DFT results

Formula; Symmetry; System; Theory; Remark; Result
a-InGaZnO4; -; "O atom (neighbours Ga at 1.83 Å (which has 4 O), Zn at 1.95 Å (4 O), In at 2.06 Å (5 O); 2.53 Å from the defect) at an O vacancy (charge 0; the missing O was bonded to 1 In and 2 Zn; nearest metals Zn at 1.9 Å, In at 1.9 Å, Zn at 2.3 Å, Ga at 2.8 Å and Ga at 3.0 Å)"; LAK with a full core hole on r2SCAN geometries; "such values missed their lab check; a learned potential made the glass"; "oxygen K-edge absorption threshold shift ΔE relative to the same atom in the absence of the defect -0.19 eV; O K-edge XAS centroid shift vs. the same atom in the defect-free structure -0.12 eV"
CH2N(ads) → HCN(ads) + H(ads) on the Ru(10-11) surface; -; -; harmonic transition-state theory on rev-vdW-DF2; this method missed its lab check on barriers; "log10 kf(200 °C) in s⁻¹ 10.0; log10 kf(300 °C) in s⁻¹ 10.6; log10 kf(400 °C) in s⁻¹ 11.0; log₁₀(k_−1/s⁻¹), reverse step, per site with θ = 1 for each reacting adsorbate, T = 300 °C 6.8"
the reaction SiH3F* → SiH2F* + H* on Ir(111); -; -; optB88-vdW//rev-vdW-DF2; "the same calculation in rev-vdW-DF2 missed its lab check; it probably has a faster way to split; no saddle, as the path falls straight to the products; a reactant or product has no intact minimum; further bonds break past the saddle"; apparent barrier along the proposed path, referenced to the gas-phase reactant -2.35 eV
α-quartz SiO2; P3221, #154; H(i)-Al(Si) complex, charge +1, spin 1/2, about C1 symmetry, nucleus: O with 2 Si at 1.59 to 1.63 Å, 2.62 Å from the atom with the most spin; DD-PBE0 on HSE06 geometries; HSE06, which gave the structure, may spread the hole too far; "a_iso(¹⁷O) -1.10 MHz; ¹⁷O axial hyperfine parameter b with A∥ = a + 2b -3.79 MHz; electric quadrupole interaction constant eQV_zz/h of O-17 -5.30 MHz; spin density integrated over the atom's Voronoi cell 0.018 electrons"
silicon dangling bond back-bonded to one silicon and two germanium atoms near the interface of HfO2/SiO2 on Si0.75Ge0.25(001) biaxially strained to match silicon; -; 0.6 Å into the Si0.75Ge0.25 from interface 4, the lower (001) face of Si0.75Ge0.25 against SiO2, total charge +1, reaction: Si-H → bare Si + H in a nearby bond; HISS + transition-state theory with a kT/h prefactor; "one path at one site in one model; the same calculation in HSE06 missed its lab check"; "common logarithm of the zero-point-corrected back-reaction rate in s⁻¹ at 125 °C 3.4; common logarithm of the zero-point-corrected back-reaction rate in s⁻¹ at 400 °C 7.5"
SiHI2(ads) → SiI2(ads) + H(ads) on Si-terminated tetragonal MoSi2(112); -; -; harmonic transition-state theory on RPBE//rev-vdW-DF2; -; "log10 kf(200 °C) in s⁻¹ 7.1; log10 kf(300 °C) in s⁻¹ 8.0; log10 kf(400 °C) in s⁻¹ 8.7"
free-standing (101) slab of polar orthorhombic (Pca21) HfO2 with 8 cation layers; -; c is the polar axis, O adatoms bound as peroxide, 1 per 36 Å² on each surface; r2SCAN on r2SCAN+rVV10 geometries; not checked against measurements; relative energy of the parent bulk polymorph, referenced to bulk monoclinic P21/c 61.7 meV per cation
H-terminated Si(111) with one H per top-layer Si atom; -; "etch step (*Si)2SiBr2 + Br2(g) → (*Si)SiBr3 + *SiBr (Br2 breaking the Si-Si back bond; once the site has reacted with 1 HBr), 1.15 nm² surface cell"; HSE06-D3(BJ)//r2SCAN+rVV10; not checked against measurements; "adsorption energy of the reactant in the initial state, negative when bound -0.41 eV; reaction energy from the separated reactants to the product, at the best site found -1.03 eV"